Calculated properties

When one CO2 molecule in carbon-bridged OSG (SiCOH) with bridging CH2:O = 1:3 (model Si32C16O48H32) (deepest energy well in a single cell, centered 3.02 Å from the closest atom of the undisturbed matrix, with a closest contact of 2.64 Å between O and H) is calculated with PBE0-D3(BJ) on r2SCAN+rVV10 geometries (remark: not checked against measurements; the glass is a bond-switching model), the E_sol (vs. free gas, < 0 if bound) is -0.40 eV.
We ran r2SCAN meta-GGA on an excess Au atom in non-crystalline Ti42Si8N50 (atom relaxed after insertion at the largest voids, unweighted mean over sites) (remark: not checked against measurements; a learned potential made the glass; the glass settled further at some sites) and found that its E_sol (ref. bulk Au) is 0.48 eV.
We ran PBEsol on r2SCAN geometries on an interstitial Co atom in borosilicate glass with a B:Si ratio of 4:15 (net charge 0, mean of per-cell minimum-energy sites) (remark: not checked against measurements; the glass is a bond-switching model; this method may prefer other sites) and found that its E_sol (ref. bulk Co) is 4.14 eV and its incorporation energy relative to an isolated Co atom is -1.69 eV.
We ran r2SCAN+rVV10 on r2SCAN geometries on an extra Li atom in amorphous In2O3 (charge +1, Fermi level at mid-gap, mean over cells' lowest sites) (remark: not checked against measurements; a learned potential made the glass) and found that its E_sol (ref. bulk Li) is -3.54 eV and its incorporation energy relative to an isolated Li atom is -5.16 eV.
When B trapped at a vacancy in Pt in Fm-3m (B next to 5 Pt, including the vacancy's formation, B taken from α-rhombohedral B) is calculated with r2SCAN+rVV10 on rescaled r2SCAN geometries (remark: not checked against measurements; run without spin, though r2SCAN would give the crystal moments), the E_sol (no ZPE) is 0.22 eV.
We ran PBEsol on rescaled r2SCAN geometries on one O atom captured by the Co monovacancy in CoAl in Pm-3m, No. 221 (O coordinated by 1 Co and 4 Al, vacancy formation energy included, O referenced to O2 gas and removed Co to elemental Co) (remark: not checked against measurements; run without spin, though r2SCAN would give the crystal moments) and found that its E_sol (no ZPE) is -0.92 eV and its solution energy including r2SCAN zero-point energy is -0.89 eV.
When one CH4 molecule in PSG with a cation fraction P/(P + Si) of 1/9 (model Si32P4O74) (deepest energy well in a single cell, centered 3.27 Å from the closest atom of the undisturbed matrix, with a closest contact of 2.67 Å between H and O) is calculated with rev-vdW-DF2 on r2SCAN+rVV10 geometries (remark: not checked against measurements; the glass is a bond-switching model), the E_sol (vs. free gas, < 0 if bound) is -0.35 eV.
We ran PBEsol on r2SCAN geometries on an excess Cu atom in non-crystalline MgAl2O4 (q = -1, midgap Fermi level, mean over the most stable site in each supercell) (remark: not checked against measurements; a learned potential made the glass) and found that its E_sol (ref. bulk Cu) is 3.73 eV and its incorporation energy relative to an isolated Cu atom is -0.34 eV.
We ran r2SCAN meta-GGA on low-density amorphous SiO2 with a single Li interstitial (q = +1, midgap Fermi level, mean over the most stable site in each supercell) (remark: not checked against measurements; the glass is a bond-switching model) and found that its E_sol (ref. bulk Li) is -1.66 eV and its incorporation energy relative to an isolated Li atom is -3.24 eV.
When an excess Ru atom in non-crystalline HfO2 (q = +1, midgap Fermi level, mean over the most stable site in each supercell) is calculated with DD-PBE0 on r2SCAN geometries (remark: not checked against measurements; a learned potential made the glass), the incorporation energy relative to an isolated Ru atom is -3.00 eV.
We ran optB86b-vdW on r2SCAN geometries on a Ru-for-Nb substitution in NbN in P-6m2, No. 187 (remark: not checked against measurements) and found that its dissolution energy of Ru with elemental bulk Ru and Nb as reference states is 3.71 eV.
We ran optB86b-vdW on r2SCAN geometries on an Ag-for-Si substitution in MoSi2 in I4/mmm, No. 139 (chemical-potential range limited by precipitation of the pure elements or by vacancies forming spontaneously, without other compounds as competing phases) (remark: not checked against measurements; may not be converged with the cell's size) and found that its defect formation energy of dissolved Ag, Mo-rich chemical potentials, bulk Ag reference is 1.99 eV and its defect formation energy of dissolved Ag, Si-rich chemical potentials, bulk Ag reference is 2.68 eV.
We ran PBEsol on rescaled r2SCAN geometries on a B interstitial in CuAl2 in I4/mcm, No. 140 (B at the most stable site, with 5 Al and 2 Cu neighbors, relative to α-rhombohedral boron) (remark: not checked against measurements) and found that its E_sol (no ZPE) is 1.15 eV.
When an extra Cu atom in amorphous Al3O3N (charge +1, Fermi level at mid-gap, mean over cells' lowest sites) is calculated with PBEsol on r2SCAN geometries (remark: not checked against measurements; a learned potential made the glass; the glass settled further in some cells), the E_sol (ref. bulk Cu) is 1.13 eV and the incorporation energy relative to an isolated Cu atom is -2.94 eV.
We ran r2SCAN+rVV10 on r2SCAN geometries on an excess La atom in non-crystalline Al2SiO5 (net charge 0, mean of per-cell minimum-energy sites) (remark: not checked against measurements; a learned potential made the glass; charge or spin leaves the guest in some cells) and found that its E_sol (ref. bulk La) is -1.26 eV and its incorporation energy relative to an isolated La atom is -5.48 eV.
We ran r2SCAN meta-GGA on F trapped at a vacancy of N in Ti2N in P42/mnm (F next to 6 Ti, including the vacancy's formation, F taken from F2 gas, removed N referred to the pure element) (remark: not checked against measurements) and found that its E_sol (no ZPE) is 0.91 eV and its zero-point-corrected energy of solution ΔE_sol is 0.94 eV.
We ran RPBE on rescaled r2SCAN geometries on O trapped at a vacancy in Hf in P63/mmc (O next to 5 Hf, including the vacancy's formation, O taken from H2O with release of H2) (remark: not checked against measurements; a site further from the vacancy may bind it more) and found that its E_sol (no ZPE) is -0.51 eV and its solution energy including r2SCAN zero-point energy is -0.72 eV.
When an extra Rh atom in amorphous TaB2 (relaxed from the largest voids, mean over sites) is calculated with RPBE on r2SCAN geometries (remark: not checked against measurements; a learned potential made the glass), the E_sol (ref. bulk Rh) is -0.09 eV.
When one triplet O2 molecule in compacted SiO2 glass (most favorable site in one cell, center to nearest glass atom 2.8 Å before insertion, shortest contact after insertion 2.69 Å for O–O) is calculated with PBE0-D3(BJ) on r2SCAN+rVV10 geometries (remark: not checked against measurements; the glass is a bond-switching model; the search can miss sites where the gas takes an electron or reacts), the E_sol (vs. free gas, < 0 if bound) is 0.07 eV.
When an excess Mn atom in non-crystalline SiO2 (q = +3, midgap Fermi level, mean over the most stable site in each supercell) is calculated with PBEsol on r2SCAN geometries (remark: not checked against measurements; a learned potential made the glass), the E_sol (ref. bulk Mn) is 7.09 eV and the incorporation energy relative to an isolated Mn atom is 2.54 eV.
We ran PBEsol on r2SCAN geometries on an Al-for-N substitution in Ta2N in P-31m, No. 162 (energetically preferred site among the inequivalent ones) (remark: not checked against measurements) and found that its solution energy of Al relative to bulk Al and N2 is 7.55 eV.
When one H2 molecule in amorphous ZrO2 (at one cell's lowest site, centred 2.21 Å from the nearest atom of the undisturbed glass, closest contact H to O 2.28 Å) is calculated with rev-vdW-DF2 on r2SCAN+rVV10 geometries (remark: not checked against measurements; a learned potential made the glass; bonds of the glass change; for the intact gas, which may also react with the glass), the E_sol (vs. free gas, < 0 if bound) is 0.31 eV.
We ran r2SCAN meta-GGA on a Pt-for-Ti substitution in TiSi2 in Fddd, No. 70 (chemical-potential range limited by precipitation of the pure elements or by vacancies forming spontaneously, without other compounds as competing phases) (remark: not checked against measurements) and found that its defect formation energy of dissolved Pt, Ti-rich chemical potentials, bulk Pt reference is 1.31 eV and its defect formation energy of dissolved Pt, Si-rich chemical potentials, bulk Pt reference is -0.27 eV.
We ran optB86b-vdW on r2SCAN geometries on Ru on Ti's site in TiN in Fm-3m (rich limits set by the pure elements or spontaneous vacancies, ignoring other compounds) (remark: not checked against measurements) and found that its defect formation energy of dissolved Ru, Ti-rich chemical potentials, bulk Ru reference is 4.04 eV and its defect formation energy of dissolved Ru, N-rich chemical potentials, bulk Ru reference is 1.52 eV.
When one HF molecule in amorphous hydrogenated silicon carbide (a-SiC:H) containing 42 at.% hydrogen (Si40C44H60 model) (deepest energy well in a single cell, centered 2.5 Å from the closest atom of the undisturbed matrix, with a closest contact of 1.87 Å between H and C) is calculated with PBE0-D3(BJ) on r2SCAN+rVV10 geometries (remark: not checked against measurements; the glass is a bond-switching model), the E_sol (vs. free gas, < 0 if bound) is -0.38 eV.
When an excess Bi atom in non-crystalline SiO2 (net charge 0, mean of per-cell minimum-energy sites) is calculated with HSE06 on r2SCAN geometries (remark: not checked against measurements; a learned potential made the glass), the incorporation energy relative to an isolated Bi atom is 0.32 eV.
When an interstitial Ge atom in amorphous hydrogenated silicon nitride, a-SiN:H, containing 20 at.% H (q = +4, midgap Fermi level, mean over the most stable site in each supercell) is calculated with r2SCAN+rVV10 on r2SCAN geometries (remark: not checked against measurements; the glass is a bond-switching model; the guest binds to a flaw of the glass in some cells), the E_sol (ref. bulk Ge) is 8.54 eV and the incorporation energy relative to an isolated Ge atom is 4.48 eV.
We ran PBE0-D3(BJ) on r2SCAN+rVV10 geometries on one H2O molecule in Ta3N5 (amorphous) (deepest energy well in a single cell, centered 2.25 Å from the closest atom of the undisturbed matrix, with a closest contact of 1.71 Å between H and N) (remark: not checked against measurements; a learned potential made the glass; for the intact gas, which may also react with the glass) and found that its E_sol (vs. free gas, < 0 if bound) is -0.50 eV.
When an extra ruthenium atom in organosilicate glass (SiCOH) in which every Si bears one methyl group (q = +1, midgap Fermi level, mean over the most stable site in each supercell) is calculated with r2SCAN meta-GGA (remark: not checked against measurements; the glass is a bond-switching model), the E_sol (ref. bulk Ru) is 5.05 eV and the incorporation energy relative to an isolated Ru atom is -1.22 eV.
We ran r2SCAN+rVV10 on r2SCAN geometries on an interstitial Tl atom in amorphous hydrogenated silicon nitride, a-SiN:H, containing 20 at.% H (q = +1, midgap Fermi level, mean over the most stable site in each supercell) (remark: not checked against measurements; the glass is a bond-switching model; the guest binds to a flaw of the glass in some cells) and found that its E_sol (ref. bulk Tl) is 0.75 eV and its incorporation energy relative to an isolated Tl atom is -1.61 eV.
When an Au interstitial in HfN in Fm-3m, No. 225 is calculated with PBEsol on r2SCAN geometries (remark: not checked against measurements; it pushes an atom of N off its site), the dissolution energy of Au, referenced to bulk Au is 10.57 eV.
We ran HSE06 on r2SCAN geometries on an excess Cu atom in non-crystalline Y2Si2O7 (q = +1, midgap Fermi level, mean over the most stable site in each supercell) (remark: not checked against measurements; a learned potential made the glass; the glass settled further in some cells) and found that its incorporation energy relative to an isolated Cu atom is -2.26 eV.